At the PET-OMat-S (machine-learned potential) level, ZrNi5Al4 (P4/mmm) shows a K_0 of 150 GPa.
At the DFT-r2SCAN level, the (110) facet of Mg4YPt5 (P4/mmm, No. 123) (d_slab = 9.4 Å) shows a surface formation energy of 1.10 J/m2.
At the r2SCAN+rVV10 level, the As(Sb) defect in Sn2Sb2Se5 (P-3m1, No. 164) (1-in-8 replacement) shows an a-axis lattice constant of 4.098 angstrom, a c of 16.62 angstrom, a mean dopant–neighbour distance over the 6 closest atoms of 2.830 angstrom and a change in cell volume per atom of -0.658 %.
At the DFT-HSE06 level, SrPb2O2BrCl (P-1, No. 2) (remark: doubtful: it includes the strain energy of another functional's geometry) shows a SrPb2O2Cl2–SrPb2O2Br2 mixing energy (C2/m endmembers as reference) of 1.169 meV per atom.
At the DFT-r2SCAN level, In4Al2P3Sb2As (R3, No. 146) shows an In4Al2P3As3–In4Al2P3Sb3 mixing energy (R3 endmembers as reference) of 7.972 meV per atom.
At the DFT-PBEsol level, the (100) facet of Ba4SbBiO (I4mm, No. 107) (d_slab = 5.2 Å) shows an E_vac − E_CBM of 1.55 eV.
At the DFT-PBEsol level, the Hf(Zr) defect (site 1 of 2) in ordered Zr2CTe0.5Se0.5 (P-6m2, No. 187) (1-in-16 replacement) shows a density of states N(E) averaged over approximately E_F ± 0.4 eV of 0.243 states/eV per atom.
At the DFT-PBEsol level, CaPb4TeSe4 (I4/m, No. 87) shows a CBM effective mass of 0.19 m₀.
At the DFT-HSE06 level, BaHfP2O8 (C2/m) shows an a-axis lattice constant of 8.642 angstrom, a b of 5.287 angstrom, a c of 7.876 angstrom, a D_calc of 4.673 g/cm3, a ⟨d_NN⟩ of 1.674 angstrom and a conventional unit-cell parameter β of 92.74 deg.
According to DFT-r2SCAN, ordered In0.1Ga0.1Al0.8P0.8Sb0.2 (C2, No. 5) has a D_calc of 3.292 g/cm3, a ⟨d_NN⟩ of 2.417 angstrom, an a-axis lattice constant of 5.652 angstrom, a b of 28.16 angstrom, a c of 5.651 angstrom and a conventional unit-cell parameter β of 90.14 deg.
According to optB86b-vdW, SnGeTe3 (Ima2, No. 46) has a density of states N(E) averaged over approximately E_F ± 0.4 eV of 0.372 states/eV per atom.
According to r2SCAN+SOC, the (11-20) facet of Cd2HgSSe2 (P3m1, No. 156) (d_slab = 8.5 Å) has an E_vac − E_CBM of 4.40 eV.
According to DFT-HSE06, the Ta(i)^{0} defect in VTaO4 (C2/m, No. 12) (periodic cell with 36 atoms) has a calculated largest energy gap near the Fermi level of 1.212 eV, a calculated energy gap between occupied and unoccupied states of 1.212 eV, a total spin magnetic moment of the cell of 17 μ_B and a highest spin magnetic moment among all atomic sites of 2.287 μ_B.
At the DFT-PBEsol level, the Sc(Pt) defect in pyrite-type platinum dinitride (1-in-8 replacement) shows a substitutional energy of -2.17 eV.
According to GAM, ZrCuGa (Pnma, No. 62) has a density of states N(E) averaged over approximately E_F ± 0.4 eV of 0.711 states/eV per atom.
At the BLYP level, the Sn(Sc)^{0} defect in YScSn (P4/nmm, No. 129) (24-atom host supercell, chemical potentials taken from the elemental phases) (remark: doubtful: it includes the strain energy of another functional's geometry) shows a formation enthalpy of 0.45 eV.
At the DFT-HSE06 level, the (110) facet of HfZr2CN2 (I4/mmm, No. 139) (d_slab = 11.4 Å) (remark: doubtful: it includes the strain energy of another functional's geometry) shows a surface formation energy of 1.66 J/m2.
At the DFT-PBEsol level, ScAu8Ag2 (C2/m, No. 12) shows a formation energy from the elements of -0.28 eV per atom.
At the DFT-HSE06 level, Hf3Ge (P1) shows a density of states N(E) averaged over approximately E_F ± 0.4 eV of 0.613 states/eV per atom.
According to DFT-HSE06, ordered InTa0.75Nb0.25O4 (C2, No. 5) has a calculated electronic band gap of 4.60 eV.
At the TM level, the Cd(Li)^{0} defect in LiCdPSe4 (I-4, No. 82) (35-atom host supercell, chemical potentials taken from the elemental phases) (remark: doubtful: it includes the strain energy of another functional's geometry) shows a formation enthalpy of 2.37 eV.
At the DFT-PBEsol level, the W(Mo)^{0} defect (site 2 of 3) in W7Mo5 (Cmmm, No. 65) (Mo-rich case, periodic cell with 24 atoms) shows a formation enthalpy of 0.01 eV.
According to SevenNet-l3i5 (machine-learned potential), Li3Al2GaS6 (Cm, No. 8) has a mean atomic volume of 17.9 Å3/atom.
According to BLYP, OsRuP4 (P2/m, No. 10) has a CBM effective mass of 0.83 m₀.
According to DFT-PBEsol, a (10-10) slab of Y6MnSn2 (≈14-Å-thick layer with the outermost Sn substituted by Pb, indices in the ordered crystal's lattice basis) has a density of states N(E) averaged over approximately E_F ± 0.2 eV of 0.927 states/eV per atom and a highest spin magnetic moment among all atomic sites of 2.483 μ_B.
At the TPSSh level, the V(P)^{0} defect (site 2 of 4) in ordered AlP0.5As0.5 (P3m1, No. 156) (periodic cell with 64 atoms) shows a calculated energy gap between occupied and unoccupied states of 0.000 eV.
According to r2SCAN+D3(BJ)-ATM, the V(Nb)^{0} defect in ZrTi3NbN5 (R3m, No. 160) (40-atom host supercell, chemical potentials taken from the elemental phases) (remark: doubtful: it includes the strain energy of another functional's geometry) has a formation enthalpy of 1.27 eV.
According to DFT (LDA), the (10-11) facet of NiCu8Ga6 (R-3, No. 148) (d_slab = 11.0 Å) has a work function φ of 4.81 eV.
At the HSEsol level, PrCoGe3 (I4mm, No. 107) shows a density of states N(E) averaged over approximately E_F ± 0.2 eV of 0.271 states/eV per atom, a spin polarization near the Fermi level of 4.00 % and a highest spin magnetic moment among all atomic sites of 2.015 μ_B.
At the DFT-HSE06 level, the Ta(Mo)^{0} defect (next to 3 Mo, 2 Ta and 3 W) in Ta4W3Mo4 (C2/m, No. 12) (44-atom host supercell, chemical potentials taken from the elemental phases) (remark: doubtful: it includes the strain energy of another functional's geometry) shows a formation enthalpy of -0.10 eV.
At the DFT-r2SCAN level, YScN2 (Pmm2, No. 25) shows a calculated largest energy gap near the Fermi level of 0.477 eV and a calculated energy gap between occupied and unoccupied states of 0.477 eV.
At the DFT-r2SCAN level, the (11-20) facet of CoPtNiSi3 (R3m, No. 160) (d_slab = 5.6 Å) (remark: doubtful: the cells may differ in a second way, such as a distortion that only some of them made, so their differences needn't come from the stated change) shows a surface formation energy of 1.71 J/m2.